First-principles data

- ordered In$_{0.5}$Ga$_{0.5}$Sb$_{0.75}$As$_{0.25}$ [P3m1], (0001) biaxial strain, ε = +1.5%: r2SCAN+rVV10 density of states within about 0.2 eV of the Fermi level 0.064 states/eV per atom
- In$_{2}$AgZn [Pm], in the Au$_{2}$AgZn lattice: DFT-LDA density of states within about 0.2 eV of the Fermi level 0.327 states/eV per atom, mean Fermi velocity 10.94 10⁵ m/s
- TaPt5 [C2/m], +3% biaxial strain in the (001) plane, other dimensions held: r²SCAN density of states within about 0.2 eV of the Fermi level 0.667 states/eV per atom, energy relative to the unstrained cell 47.25 meV/atom, mean in-plane stress, positive in tension 14.92 GPa
- BaLaZn$_{2}$Ge$_{2}$ [P-3m1], in the BaLaZn$_{2}$Si$_{2}$ lattice: r²SCAN density of states within about 0.2 eV of the Fermi level 0.504 states/eV per atom, Drude plasma energy (mean over directions) 2.372 eV, Drude plasma energy (in the basal plane) 2.804 eV, Drude plasma energy (along c) 1.076 eV, resistivity times mean free path, ρλ (mean over directions) 29.00 10⁻¹⁶ Ω m², resistivity times mean free path, ρλ (in the basal plane) 21.59 10⁻¹⁶ Ω m²
- SrLaAu$_{2}$P$_{2}$ [P-3m1], uniaxially strained by -3.6% along [11-20], zero transverse strain: optB88-vdW density of states within about 0.2 eV of the Fermi level 0.363 states/eV per atom
- MgTiRu$_{2}$ [P4/mmm], in the MgVRu$_{2}$ lattice: GGA-PBEsol density of states within about 0.2 eV of the Fermi level 0.941 states/eV per atom, mean Fermi velocity 3.881 10⁵ m/s, Drude plasma energy (mean over directions) 6.322 eV, Drude plasma energy (in the basal plane) 6.449 eV, Drude plasma energy (along c) 6.062 eV, resistivity times mean free path, ρλ (mean over directions) 6.751 10⁻¹⁶ Ω m²
- iron tetranitride [P-1], (001) biaxial strain, ε = -1%: GGA-PBEsol density of states within about 0.2 eV of the Fermi level 0.330 states/eV per atom, spin polarisation near the Fermi level -45.36 %, largest spin moment on one atom 0.122 μB, energy relative to the unstrained cell 3.027 meV/atom, mean in-plane stress, positive in tension -6.789 GPa
- Ru$_{2}$ZnAl$_{3}$ [Cmmm], in the Ru$_{2}$AuAl$_{3}$ lattice: DFT-LDA density of states within about 0.2 eV of the Fermi level 0.371 states/eV per atom
- HfMoSi$_{2}$C$_{4}$ [P3m1], (0001) biaxial strain, ε = +1%: HSE (remark: doubtful: the average over energy may be far from the value at the Fermi level itself, and can even change the other way) density of states within about 0.2 eV of the Fermi level 0.253 states/eV per atom
- Ag$_{2}$B [P-3m1]: r²SCAN density of states within about 0.2 eV of the Fermi level 0.244 states/eV per atom, Drude plasma energy (mean over directions) 7.654 eV, Drude plasma energy (in the basal plane) 8.333 eV, Drude plasma energy (along c) 6.072 eV, resistivity times mean free path, ρλ (mean over directions) 9.738 10⁻¹⁶ Ω m², resistivity times mean free path, ρλ (in the basal plane) 7.975 10⁻¹⁶ Ω m²
- TiTaAgAl$_{5}$ [P4/mmm]: r²SCAN density of states within about 0.2 eV of the Fermi level 0.659 states/eV per atom
- Ni2CuAl [I4/mmm], +1% biaxial strain in the (001) plane: r²SCAN density of states within about 0.2 eV of the Fermi level 0.302 states/eV per atom, mean Fermi velocity 7.176 10⁵ m/s, energy relative to the unstrained cell 1.019 meV/atom, mean in-plane stress, positive in tension 1.168 GPa
- W$_{2}$IrRu [I4/mmm], in the W$_{2}$IrCo lattice: r²SCAN density of states within about 0.2 eV of the Fermi level 0.671 states/eV per atom, mean Fermi velocity 6.860 10⁵ m/s
- Y2InS [R-3m], on the lattice of Sc2InS: r2SCAN+rVV10 density of states within about 0.2 eV of the Fermi level 0.428 states/eV per atom
- TiMo2Pt2Al3 [P4mm]: r²SCAN density of states within about 0.2 eV of the Fermi level 0.476 states/eV per atom
- ZrPtCoZn [I-4m2]: HSEsol density of states within about 0.2 eV of the Fermi level 0.276 states/eV per atom, spin polarisation near the Fermi level 88.16 %, largest spin moment on one atom 1.669 μB